Simulation summary

Task: estimate the r2SCAN+rVV10 result for orthorhombic MnRb2Se3 (No. 63).
Answer: magnetic polarization J 0.19 T and spin polarization P at the Fermi energy 95 %

Q: What does r2SCAN+U+rVV10 give for triclinic PdCo2KCl8 (No. 2)?
A: The magnetic polarization J is 0.20 T.

Task: estimate the r²SCAN result for FeCoPd3 (P21/m).
Answer: magnetic polarization J 1.05 T and spin polarization P at the Fermi energy -55 %

Task: estimate the r²SCAN result for rhombohedral PdNi2Co (No. 160).
Answer: magnetic polarization J 0.91 T and spin polarization P at the Fermi energy -67 %

Task: estimate the r²SCAN result for cubic SnScSr2O6 (No. 225).
Answer: magnetic polarization J 0.085 T and spin polarization P at the Fermi energy -94 %

Q: What does r2SCAN+U give for monoclinic CoCe2K2O6 (No. 12)?
A: The magnetic polarization J is 0.18 T.

Q: What does r²SCAN give for tetragonal Ni12CoSb3 (No. 123)?
A: The magnetic polarization J is 0.23 T and the spin polarization P at the Fermi energy is -48 %.

Q: What does r²SCAN give for Np2AsSe (P4/mmm)?
A: The magnetic polarization J is 0.93 T and the spin polarization P at the Fermi energy is 51 %.

Task: estimate the r2SCAN+U result for monoclinic MoRb3F7 (No. 8).
Answer: magnetic polarization J 0.12 T

Q: What does r2SCAN+rVV10 give for monoclinic PaSr2Cl8 (No. 12)?
A: The magnetic polarization J is 0.036 T.

Task: estimate the r2SCAN+U result for FrMn2F6 (Fd-3m).
Answer: magnetic polarization J 0.70 T and spin polarization P at the Fermi energy 100 %

Q: What does r2SCAN+U give for triclinic V7Na5O14 (No. 1)?
A: The magnetic polarization J is 0.48 T.